Calculated properties

compound  space group  method  absorption of a small sphere in water (400 to 700 nm) [μm²/μm³]  absorption of a small sphere in water (700 to 1350 nm) [μm²/μm³]
In1 Nb1 Ni1  I4mm, tetragonal  r2SCAN  10  5.1
Ti2NiB2  Cmmm  r2SCAN  12  6.9
Er6 Ge1 Zn23  Fm3̄m, cubic  r2SCAN  13  4.6
Mg5 Ni1 Zn4  P4/mmm, tetragonal  r2SCAN  9.7  1.7
In7 Y1  Fm3̄m, cubic  r2SCAN  8.4  1.7
SrCaSb2As2  Pm  r2SCAN+rVV10  18  3.4
TaNbC  Pnma  r2SCAN  12  4.1
Pd3Au2Bi2  C2/m  r2SCAN  14  4.4
Ga4 La2 Mg1 Ni3  P4̄m2, tetragonal  r2SCAN  21  5.7
In1 Li2  Cmcm, orthorhombic  r2SCAN  17  9.5
Mg8 Sn1  I4/mmm, tetragonal  r2SCAN  6.4  1.8
ZrRh2  P63/mmc  r2SCAN  9.0  3.5
PdAuBi6  R-3  r2SCAN+rVV10  10  2.3
La1 Rh3 Sn2  P6mm, hexagonal  r2SCAN  18  4.7
TaW2MoB4  Pmm2  r2SCAN  16  4.0
ordered Ba₀.₅Sr₀.₅MgSn  P3̄m1, trigonal  r2SCAN  16  2.6
Mg3Ni2Sn2  R-3m  r2SCAN  14  6.5
Fe4 Si7 Zr4  I4/mmm, tetragonal  r2SCAN  12  4.8
Sr2CuIn3  Fmmm  r2SCAN  29  6.0
Bi1 La2 Sb4  P4̄m2, tetragonal  r2SCAN+rVV10  16  6.8
Ba6 In1 Mg5  Immm, orthorhombic  r2SCAN  30  9.8
Ba1 In1 Sn1 Zn2  P4/nmm, tetragonal  r2SCAN  12  6.7
Au2 Mg1 Sc3  Pmc2₁, orthorhombic  r2SCAN  19  6.5
Ca3 La1 Se4  I4/mmm, tetragonal  r2SCAN+rVV10  2.7  22
Pt1 Sb2 Sc6  P6̄2m, hexagonal  r2SCAN  17  6.1
Ba1 Ca4 Sr1  F4̄3m, cubic  r2SCAN  85  7.0
Ca3 Sn3 Zn2  Cmcm, orthorhombic  r2SCAN  11  3.4
Mg1 Pt4 Sn3 Sr2  P4̄m2, tetragonal  r2SCAN  28  6.5
SrCa4La  P4/mmm  r2SCAN  60  6.7
Sr3Cu2Zn4  P-6m2  r2SCAN  29  6.7
Hf1 Ni5 P1  P4/mmm, tetragonal  r2SCAN  12  3.4
B2 Ir2 Zn1  I4/mmm, tetragonal  r2SCAN  9.9  5.7